Simulation summary

DFT-r2SCAN predicts that Y12Rh6Sn in Im-3 has a DOS at the Fermi level (SOC included) of 0.13 per eV per atom. r2SCAN+rVV10 gives BiMgCa in #139 a DOS at the Fermi level (SOC included) of 0.20 per eV per atom. DFT-r2SCAN gives UNi2Si2 in I4/mmm a DOS at the Fermi level (SOC included) of 0.54 per eV per atom. DFT-r2SCAN predicts that Ga2AuPt2 in #127 has a DOS at the Fermi level (SOC included) of 0.21 per eV per atom. DFT-r2SCAN gives Pt4Ho3 in #148 a DOS at the Fermi level (SOC included) of 0.35 per eV per atom. DFT-r2SCAN predicts that Pu2ThC2 in #166 has a DOS at the Fermi level (SOC included) of 1.67 per eV per atom. DFT-r2SCAN gives AgRh3La2Sb4 in #115 a DOS at the Fermi level (SOC included) of 0.42 per eV per atom. DFT-r2SCAN predicts that ZnTa4C2P in #187 has a DOS at the Fermi level (SOC included) of 0.31 per eV per atom and a cohesive energy with SOC of 6.90 eV/atom.